Cd$_{4}$HgSTe$_{4}$ (space group Cm, #8); DFT-r2SCAN; average volume per atom 33 A^3/atom
LaScPtFeZn$_{4}$ (space group Amm2, #38); DFT-HSE06; magnetic moment 0.3 μ_B/atom
Hf$_{2}$CrSi$_{2}$ (space group C2/m, #12), spin polarization neglected; DFT-r2SCAN; average volume per atom 16 A^3/atom
Ca$_{2}$LiGa$_{3}$Al$_{4}$ (space group P-4m2, #115), with the lattice vectors of Ca$_{2}$CuGa$_{3}$Al$_{4}$; DFT-PBEsol; computed band gap E$_{g}$ 0.0 eV